HSE06 (partly with r2SCAN force constants) + T-matrix and Boltzmann transport gives a vanadium dopant on a silicon site in 4H-SiC [P6₃mc, hexagonal] (4H polytype, quasi-cubic (k) Si site, charge -1, 2 unpaired electrons, no free-carrier scattering, 1e20 defects/cm³) (remark: the same calculation in r2SCAN missed its lab check on dopants that give free carriers; the defect's scattering is probably a little low; leaves out scattering by the defect's spin or reorientation; from a small supercell, whose images affect the defect strongly) an average rate of phonon scattering by defects at 2 THz of 0.22 ns⁻¹, an average rate of phonon scattering by defects at 3 THz of 1.5 ns⁻¹, an average rate of phonon scattering by defects at 4 THz of 9.3 ns⁻¹, an average rate of phonon scattering by defects at 6 THz of 240 ns⁻¹, an average rate of phonon scattering by defects at 8 THz of 92 ns⁻¹ and an average rate of phonon scattering by defects at 12 THz of 66 ns⁻¹.
PBEsol (partly with r2SCAN force constants) + T-matrix and Boltzmann transport gives a magnesium dopant on a zinc site (MgZn) in ZnInGaO₄ [R3m, rhombohedral] (ordered model, neutral, 1e20 defects/cm³) (remark: the same calculation in r2SCAN missed its lab check; the real, disordered material conducts heat much less well) an average rate of phonon scattering by defects at 0.5 THz of 0.0026 ns⁻¹, an average rate of phonon scattering by defects at 1 THz of 0.044 ns⁻¹, an average rate of phonon scattering by defects at 1.5 THz of 0.24 ns⁻¹, an average rate of phonon scattering by defects at 2 THz of 0.89 ns⁻¹, an average rate of phonon scattering by defects at 3 THz of 13 ns⁻¹ and an average rate of phonon scattering by defects at 4 THz of 24 ns⁻¹.
r2SCAN + T-matrix and Boltzmann transport gives Si on Ga's site in beta-Ga2O3 [C2/m] (tetrahedral Ga site, charge +1, no free-carrier scattering, 1e20 defects/cm³) (remark: this method missed its lab check on dopants that give free carriers; the defect's scattering is probably a little low; the longest shear waves are probably too slow) an average rate of phonon scattering by defects at 1 THz of 0.18 ns⁻¹.
r2SCAN + T-matrix and Boltzmann transport predicts that an arsenic dopant on a nitrogen site (AsN) in GaN (charge +1, 1 unpaired electron, no free-carrier scattering, 1e20 defects/cm³) (remark: this method missed its lab check on dopants that give free carriers; the defect's scattering is probably a little low; leaves out scattering by the defect's spin or reorientation; rough, as its electronic state depends on the k-points; sensitive to a small gap between the defect's levels) has an average rate of phonon scattering by defects at 1 THz of 0.35 ns⁻¹, an average rate of phonon scattering by defects at 1.5 THz of 2.1 ns⁻¹, an average rate of phonon scattering by defects at 2 THz of 8.6 ns⁻¹, an average rate of phonon scattering by defects at 3 THz of 140 ns⁻¹, an average rate of phonon scattering by defects at 4 THz of 120 ns⁻¹ and an average rate of phonon scattering by defects at 6 THz of 77 ns⁻¹.
HSE06 (partly with r2SCAN force constants) + T-matrix and Boltzmann transport predicts that a cerium dopant on an aluminum site (CeAl) in AlN (charge +1, no free-carrier scattering, 1e20 defects/cm³) (remark: the same calculation in r2SCAN missed its lab check on dopants that give free carriers; the defect's scattering is probably a little low) has an average rate of phonon scattering by defects at 2 THz of 18 ns⁻¹, an average rate of phonon scattering by defects at 3 THz of 730 ns⁻¹, an average rate of phonon scattering by defects at 4 THz of 110 ns⁻¹, an average rate of phonon scattering by defects at 6 THz of 78 ns⁻¹, an average rate of phonon scattering by defects at 8 THz of 110 ns⁻¹ and an average rate of phonon scattering by defects at 12 THz of 93 ns⁻¹.
HSE06 (partly with r2SCAN force constants) + T-matrix and Boltzmann transport predicts that a carbon dopant on an indium site (CIn) in InP (charge +1, no free-carrier scattering, 1e20 defects/cm³) (remark: the same calculation in r2SCAN missed its lab check on dopants that give free carriers; the defect's scattering is probably a little low) has an average rate of phonon scattering by defects at 0.5 THz of 0.061 ns⁻¹, an average rate of phonon scattering by defects at 1 THz of 1.4 ns⁻¹, an average rate of phonon scattering by defects at 1.5 THz of 13 ns⁻¹, an average rate of phonon scattering by defects at 2 THz of 43 ns⁻¹ and an average rate of phonon scattering by defects at 3 THz of 84 ns⁻¹.
PBEsol (partly with r2SCAN force constants) + T-matrix and Boltzmann transport predicts that Si on O's site in α-Al2O3 [R-3c] (charge +4, Si relaxed off the site, like an interstitial beside a vacancy, no free-carrier scattering, 1e20 defects/cm³) (remark: the same calculation in r2SCAN missed its lab check on dopants that give free carriers; the defect's scattering is probably a little low) has an average rate of phonon scattering by defects at 2 THz of 4.4 ns⁻¹, an average rate of phonon scattering by defects at 3 THz of 53 ns⁻¹, an average rate of phonon scattering by defects at 4 THz of 170 ns⁻¹, an average rate of phonon scattering by defects at 6 THz of 330 ns⁻¹, an average rate of phonon scattering by defects at 8 THz of 290 ns⁻¹ and an average rate of phonon scattering by defects at 12 THz of 290 ns⁻¹.
r2SCAN + T-matrix and Boltzmann transport gives a magnesium interstitial (Mgᵢ) in cubic diamond (C) (charge +2, no free-carrier scattering, 1e20 defects/cm³) (remark: this method missed its lab check on dopants that give free carriers) an average rate of phonon scattering by defects at 4 THz of 1.4 ns⁻¹, an average rate of phonon scattering by defects at 6 THz of 9.7 ns⁻¹, an average rate of phonon scattering by defects at 8 THz of 55 ns⁻¹, an average rate of phonon scattering by defects at 12 THz of 380 ns⁻¹, an average rate of phonon scattering by defects at 16 THz of 170 ns⁻¹ and an average rate of phonon scattering by defects at 24 THz of 250 ns⁻¹.
r2SCAN + T-matrix and Boltzmann transport gives a lanthanum dopant on a zinc site (LaZn) in ZnO (charge +1, no free-carrier scattering, 1e20 defects/cm³) (remark: this method missed its lab check on dopants that give free carriers; the defect's scattering is probably a little low; the longest shear waves are probably too slow) an average rate of phonon scattering by defects at 0.5 THz of 0.25 ns⁻¹ and an average rate of phonon scattering by defects at 1 THz of 6.3 ns⁻¹.
r2SCAN + T-matrix and Boltzmann transport gives a phosphorus dopant on a gallium site (PGa) in GaAs (charge +1, 1 unpaired electron, no free-carrier scattering, 1e20 defects/cm³) (remark: this method missed its lab check on dopants that give free carriers; the defect's scattering is probably a little low; leaves out scattering by the defect's spin or reorientation) an average rate of phonon scattering by defects at 0.5 THz of 0.52 ns⁻¹, an average rate of phonon scattering by defects at 1 THz of 18 ns⁻¹, an average rate of phonon scattering by defects at 1.5 THz of 180 ns⁻¹, an average rate of phonon scattering by defects at 2 THz of 91 ns⁻¹, an average rate of phonon scattering by defects at 3 THz of 47 ns⁻¹ and an average rate of phonon scattering by defects at 4 THz of 33 ns⁻¹.
HSE06 (partly with r2SCAN force constants) + T-matrix and Boltzmann transport predicts that a hydrogen interstitial (Hᵢ) in c-BAs (charge -1, no free-carrier scattering, 1e20 defects/cm³) (remark: the same calculation in r2SCAN missed its lab check on dopants that give free carriers; from a small supercell, whose images affect the defect strongly) has an average rate of phonon scattering by defects at 1.5 THz of 0.17 ns⁻¹, an average rate of phonon scattering by defects at 2 THz of 0.60 ns⁻¹, an average rate of phonon scattering by defects at 3 THz of 4.9 ns⁻¹, an average rate of phonon scattering by defects at 4 THz of 33 ns⁻¹, an average rate of phonon scattering by defects at 6 THz of 42 ns⁻¹ and an average rate of phonon scattering by defects at 8 THz of 32 ns⁻¹.
r2SCAN + T-matrix and Boltzmann transport gives a germanium dopant on a boron site (GeB) in c-BP (charge +1, no free-carrier scattering, 1e20 defects/cm³) (remark: this method missed its lab check on dopants that give free carriers) an average rate of phonon scattering by defects at 1.5 THz of 0.17 ns⁻¹, an average rate of phonon scattering by defects at 2 THz of 0.60 ns⁻¹, an average rate of phonon scattering by defects at 3 THz of 4.9 ns⁻¹, an average rate of phonon scattering by defects at 4 THz of 43 ns⁻¹, an average rate of phonon scattering by defects at 6 THz of 150 ns⁻¹ and an average rate of phonon scattering by defects at 8 THz of 99 ns⁻¹.